First-principles data

[r²SCAN] Hf₂NS [P6₃/mmc]: net magnetic moment μ = 0.00 μB per atom
[r²SCAN] double perovskite BYNO: effective hole mass mh* along the direction of largest mass = 2.19 m_e, vertical energy spacing from the valence band edge to the next band below = 0.00 eV, smallest splitting between the lowest and next conduction bands near the conduction band minimum = 0.00 eV, minimum splitting between the top two valence bands near the VBM = 0.00 eV
[r2SCAN+rVV10] Sn₂LiSe₃ [C2/c]: enthalpy of formation = -0.69 eV atom⁻¹
[r2SCAN+rVV10] K3Rh(OH)6 [R-3c]: net magnetic moment μ = 0.00 μB per atom
[r2SCAN+rVV10] BaPb2P2 [P-3m1]: crystal density = 6.64 g/cm3, decomposition energy ΔEd (compound minus competing phases) = 15 meV/atom, atomization energy per atom = 3.72 eV atom⁻¹
[strained cells' levels (r2SCAN, without spin-orbit coupling)] ordered Mg₀.₄Zn₀.₆Se₀.₂S₀.₈ [I4̄m2]: deformation potential E_def of the valence band = 2.2 eV
[r²SCAN] RuSbS [P2₁/c]: crystal density = 7.63 g/cm3, decomposition energy ΔEd (compound minus competing phases) = -40 meV/atom, atomization energy per atom = 4.47 eV atom⁻¹ [experiment: density = 7.76 g/cm³ (arsenopyrite type, 298 K, X-ray density)]
[r2SCAN+rVV10] beta-tin(II) selenide [Cmcm]: enthalpy of formation = -0.46 eV atom⁻¹ [experiment: formation enthalpy = -0.49 eV/atom (β, 298 K)]
[r²SCAN] SnInLi₂ [F4̄3m]: crystal density = 4.71 g/cm3, decomposition energy ΔEd (compound minus competing phases) = 153 meV/atom, atomization energy per atom = 2.42 eV atom⁻¹, total DOS at the Fermi energy = 0.62 per eV per atom
[r²SCAN] Th2Si(P2O7)3 [P-3c1]: net magnetic moment μ = 0.00 μB per atom
[r²SCAN] Ag₈MgSb [P4/m]: volume = 18.1 Å³/atom
[r2SCAN+rVV10] CuCa₂PI₂ [P6₃/mmc]: volume = 27.6 Å³/atom
[a learned potential, harmonic, on a structure that the potential relaxed and DFT didn't] TlSr₂N [R3̄m], element: Tl: wavenumber of the lowest-lying q = 0 optical phonon computed with an ML potential (negative for an unstable mode) = 33 cm^-1, highest zone-centre mode wavenumber from an ML force field neglecting LO/TO splitting = 406 cm^-1, minimum phonon frequency over cell-doubling q-points with a machine-learned interatomic potential (negative values denote imaginary frequencies) = -26 cm^-1, largest imaginary phonon frequency from a machine-learning potential (given as negative, 0 if none) = -32 cm^-1, maximum phonon frequency (machine-learning potential) = 435 cm^-1
[r2SCAN+rVV10] lead squarate [C2/m]: crystal density = 4.56 g/cm3, decomposition energy ΔEd (compound minus competing phases) = 356 meV/atom, atomization energy per atom = 5.76 eV atom⁻¹
[RPBE against the same mixture] Pd₅Mg₃Li₅Ge₅ [R3m], compare: mixture: RPBE energy relative to the mixture of competing phases = 34 meV/atom
[r²SCAN] Na2NiP2 [Cmcm] (remark: without LO-TO splitting): highest phonon wavenumber at q = 0 (without LO–TO splitting) = 497 cm^-1